Formula  Space group  System  Method  Result
Ta4AsTe4  P4/mcc  -  r2SCAN+rVV10  electric field gradient V_zz at the Ta site 26.07 10²¹ V/m²; η_Q(Ta) 0.11; highest tantalum-181 quadrupole resonance frequency 427.7 MHz; nuclear quadrupole coupling constant of tantalum-181 1998.4 MHz
A15 Ta3Si  Pm-3n  -  r2SCAN+rVV10  electric field gradient V_zz at the Ta site 14.35 10²¹ V/m²; η_Q(Ta) 0.00; highest tantalum-181 quadrupole resonance frequency 235.63 MHz; nuclear quadrupole coupling constant of tantalum-181 1099.61 MHz
Ta4PTe4  P4/mcc  element: Ta  PBEsol  electric field gradient V_zz at the Ta site 22.73 10²¹ V/m²; η_Q(Ta) 0.22; nuclear quadrupole coupling constant of tantalum-181 1741.9 MHz; highest tantalum-181 quadrupole resonance frequency 371.5 MHz